PET-MAD-S 1.6 (machine-learned potential) run on tetragonal RhNiAs [P4/nmm, No. 129], (100) surface plane, 8.9 Å thick layer finished: surface energy = 1.58 J/m2
PBE run on tetragonal ordered Ga0.6Al0.4Sb [I-4m2, No. 119], (100) surface plane, 8.8 Å thick layer finished: surface energy = 0.49 J/m2
PET-OMAD-S (machine-learned potential) run on rhombohedral RuRh [R-3m, No. 166], (11-20) surface plane, 5.3 Å thick layer finished: surface energy = 2.91 J/m2
r2SCAN run on hexagonal WTiC2 [P-6m2, No. 187], (11-20) surface plane, 3.6 Å thick layer finished: surface energy = 2.21 J/m2
PBEsol run on CaAg [Cmcm], (100) surface, 6.1 Å film (remark: doubtful: it includes the strain energy of another functional's geometry) finished: surface energy = 0.77 J/m2
PET-OMat-S (machine-learned potential) run on MoC [P63/mmc], (10-10) surface, 5.0 Å film finished: surface energy = 2.14 J/m2
PBEsol run on ScHf5 [P-62m], (10-10) surface, 9.5 Å film finished: surface energy = 2.15 J/m2
PBE run on orthorhombic AuCuSn8 [C222, No. 21], (010) surface plane, 18.3 Å thick layer finished: surface energy = 0.34 J/m2
optB88-vdW run on dhcp Pd [P6_3/mmc, No. 194], (0001) surface plane, 11.3 Å thick layer finished: surface energy = 1.58 J/m2; vs experimental value: Pd (fcc, Fm-3m): mean surface energy 2.1 J/m²
PBEsol run on rhombohedral ordered Mg0.5Zn0.5Te [R3m, No. 160], (11-20) surface plane, 4.4 Å thick layer finished: surface energy = 0.29 J/m2
PET-OMAD-S (machine-learned potential) run on Y2C electride [R-3m], (11-20) surface, 3.6 Å film finished: surface energy = 1.00 J/m2
r2SCAN run on Zr [Fm-3m], (001) surface, 8.9 Å film finished: surface energy = 1.51 J/m2; vs experimental value: Zr (α (hcp), P63/mmc): mean surface energy 1.9 J/m²